Computed values

crystal; space group; method; electronic DOS in a window of about ±0.4 eV centered on the Fermi energy [states/eV per atom]
Bi₂Ni₂Pd₂Zr₃As₂; Pm; DFT-HSE06; 0.240